gaseous MnCp(OH)⁻, quintet, anion of: (cyclopentadienyl)(hydroxo)manganese
functional: ωB97X-D3(BJ)
shortest centre–ligand Mn–C bond distance: 2.407 Å
longest center-to-ligand Mn–C distance: 2.690 Å
interatomic distance d(Mn-O): 1.884 Å
Cnt–Mn–O angle (Cnt = cyclopentadienyl centroid): 147 deg

gaseous MnMe(CO)3⁺, sextet, cation of: tricarbonyl(methyl)manganese
functional: ωB97X-D3(BJ)
remark: a ground state's spin is unsure
shortest centre–ligand Mn–C bond distance: 2.018 Å
longest center-to-ligand Mn–C distance: 2.343 Å
narrowest C–Mn–C angle: 100 deg
largest carbon–manganese–carbon bond angle: 118 deg

gaseous Mn(MeCp)(CO)3, name: tricarbonyl(methylcyclopentadienyl)manganese
functional: ωB97X-D3(BJ)
shortest centre–ligand Mn–C bond distance: 1.798 Å
longest center-to-ligand Mn–C distance: 2.151 Å
carbon–manganese–carbon angle: 93 deg
C-Mn-MeCp angle: 123 degrees

gaseous MnCp(CO)2(SMe2)
functional: PBE0-D3(BJ)
r_min(Mn–C), centre to ligand: 1.762 Å
maximum Mn-C distance between the central atom and its ligands: 2.147 Å
Mn-S internuclear separation (center-ligand): 2.244 Å
intrinsic atomic orbital charge on the central Mn: 0.50 e
atoms-in-molecules (AIM) charge of the central Mn atom: 0.90 e

gaseous Mn2(CO)10
functional: PBE0-D3(BJ)
r_min(Mn–C), centre to ligand: 1.782 Å
maximum Mn-C distance between the central atom and its ligands: 1.835 Å
intrinsic atomic orbital charge on the central Mn: 0.39 e
atoms-in-molecules (AIM) charge of the central Mn atom: 0.89 e
internuclear distance between the central atoms: 2.892 Å

gaseous Mn(CO)3⁺, quintet, cation of: tricarbonylmanganese
functional: ωB97X-D3(BJ)
shortest centre–ligand Mn–C bond distance: 2.083 Å
longest center-to-ligand Mn–C distance: 2.089 Å
narrowest C–Mn–C angle: 102 deg
largest carbon–manganese–carbon bond angle: 156 deg